Computed values

surface reaction SiHCl3_ad → SiCl3_ad + H_ad on Si-terminated Mo3Si(110) in the presence of 11.8 coadsorbed N per nm², slab cell with a surface area of 1.35 nm² | harmonic transition-state theory on rev-vdW-DF2 (remark: this method missed its lab check on clean surfaces' barriers; the surface itself rearranges; the layer rearranges into a lower form than its reference; the layer rearranges into a higher form than its reference, and a lower one may exist; the layer has a lower arrangement that the search missed; counts from the reactant's rearranged layer; may include a further rebuilding of the surface) | log10 of the backward rate constant in site⁻¹ s⁻¹ at 300 °C and unit coverages -3.8
splitting of adsorbed cyclo[CH(SiI)CHCHCHCH] into adsorbed Cp and adsorbed SiI on the Si-terminated (110) facet of Mo5Si3 | harmonic transition-state theory on optB88-vdW//rev-vdW-DF2 (remark: the same calculation in rev-vdW-DF2 missed its lab check on barriers; the barrier may be far too high, as the path may not begin at the reactant's lowest pose) | log10 of the backward rate constant in site⁻¹ s⁻¹ at 300 °C and unit coverages 9.9
elementary step SiH3Cl* → SiH2Cl* + H* on CoSi2(111) (Si termination) with CO pre-adsorbed at 3.6 per nm², slab cell with a surface area of 1.12 nm² | harmonic transition-state theory on RPBE//rev-vdW-DF2 (remark: DFT didn't follow the whole path) | log10 of the backward rate constant in site⁻¹ s⁻¹ at 300 °C and unit coverages 4.6 | log10 of the unblocked reaction probability per gas-surface encounter at 300 °C (no blocking by the layer) -12.3
reaction Ru(C6H6)(chd)* + O* → Ru(C6H6)* + cyclo[CH(O)CH2CH2CHCHCH]* on Ru(10-11), chd: 1,3-cyclohexadiene | harmonic transition-state theory on optB88-vdW//rev-vdW-DF2 (remark: the same calculation in rev-vdW-DF2 missed its lab check on barriers; an adsorbate's ring lies on the surface, and has nearly left its metal; the path may rise further; only an estimate, as no saddle converged) | log10 of the backward rate constant in site⁻¹ s⁻¹ at 300 °C and unit coverages -15.3
Ir(cyclo[CH2CH2CHCHCH2CHCHCH])(EtCp)* → Ir(EtCp)* + cyclo[CH2CH2CHCHCH2CHCHCH]* on Ir(100) | harmonic transition-state theory on optB88-vdW//rev-vdW-DF2 (remark: the same calculation in rev-vdW-DF2 missed its lab check on barriers; DFT didn't follow the whole path) | log10 of the backward rate constant in site⁻¹ s⁻¹ at 300 °C and unit coverages -8.8
reaction Rh(CH2CHCHCH2)(Cp)* + H* → Rh(CH2CHCHCH2)* + CpH* on Rh(100) | harmonic transition-state theory on r2SCAN+rVV10//rev-vdW-DF2 (remark: the same calculation in rev-vdW-DF2 missed its lab check on barriers; the saddle is only one stage's, and another may be higher; DFT didn't follow the whole path) | log10 of the backward rate constant in site⁻¹ s⁻¹ at 300 °C and unit coverages 5.1
SiH2I2* dissociation to SiHI2* and H* on N(CH3)2-precovered (3.7 nm⁻²), Si-terminated C54-TiSi2(111), slab cell with a surface area of 1.36 nm² | harmonic transition-state theory on optB88-vdW//rev-vdW-DF2 (remark: the same calculation in rev-vdW-DF2 missed its lab check on clean surfaces' barriers; the layer rearranges into a higher form than its reference, and a lower one may exist) | log10 of the backward rate constant in site⁻¹ s⁻¹ at 300 °C and unit coverages 1.9
elementary step SiHCl3* → SiHCl2* + Cl* on NbSi2(10-12) (Si termination) with N(CH3)2 pre-adsorbed at 3.9 per nm², slab cell with a surface area of 1.53 nm² | harmonic transition-state theory on r2SCAN+rVV10//rev-vdW-DF2 (remark: the same calculation in rev-vdW-DF2 missed its lab check on clean surfaces' barriers; the surface itself rearranges; the layer rearranges into a higher form than its reference, and a lower one may exist; the barrier may be too low, as DFT didn't follow the whole path) | log10 of the backward rate constant in site⁻¹ s⁻¹ at 300 °C and unit coverages -0.8
splitting of Co(CO)2(NO)* into Co(CO)(NO)* + CO* on the mixed aluminum/cobalt-terminated CoAl(110) surface | harmonic transition-state theory on optB88-vdW//rev-vdW-DF2 (remark: the same calculation in rev-vdW-DF2 missed its lab check on barriers; a ligand is bound by another atom than usual) | log10 of the backward rate constant in site⁻¹ s⁻¹ at 300 °C and unit coverages 7.1
the reaction BH3* → BH2* + H* on Mo(321) precovered with 10.8 F per nm², 1.11 nm² cell | harmonic transition-state theory on RPBE//rev-vdW-DF2 | log10 of the backward rate constant in site⁻¹ s⁻¹ at 300 °C and unit coverages 10.4
reaction Rh(Cp)* → Rh(cyclo[CCHCHCHCH])* + H* on Al/Rh-terminated RhAl(110) precovered with 2.0 Al(CH3) per nm², slab cell with a surface area of 1.01 nm² | harmonic transition-state theory on rev-vdW-DF2 (remark: this method missed its lab check on clean surfaces' barriers; an adsorbed state may be short-lived) | log10 of the backward rate constant in site⁻¹ s⁻¹ at 300 °C and unit coverages 7.8
reaction Cu(CH3CH(CH2)CH3)* → Cu(CH3C(CH2)CH3)* + H* on Al/Cu-terminated θ-CuAl2(101) | harmonic transition-state theory on RPBE//rev-vdW-DF2 | log10 of the backward rate constant in site⁻¹ s⁻¹ at 300 °C and unit coverages 5.1